1. GeLaOPt (P4/nmm, no. 129): r²SCAN electrons per atom (filled shells, Ge 4s) 1.5, band centre from the Fermi level (filled shells, Ge 4s) -8.97 eV, electrons per atom (filled shells, Ge 4p) 2.8, band centre from the Fermi level (filled shells, Ge 4p) -3.64 eV, electrons per atom (filled shells, O 2p) 4.7, band centre from the Fermi level (filled shells, O 2p) -4.24 eV